Crystal & Space group & System & Theory & Result \\
\hline
Ni2Au & C2/m & (100) surface, 6.5 Å film & PBE & DOS near EF (about ±0.2 eV) 1.567 states/eV per atom; spin polarization around the Fermi energy -77.65 %; maximum spin magnetic moment on a single atom 0.768 μ_B \\
Sn2GeSiO8 & I-4 & neutral O vacancy (next to 1 Ge), 24-atom cell & BLYP & calculated HOMO-LUMO gap 0.866 eV \\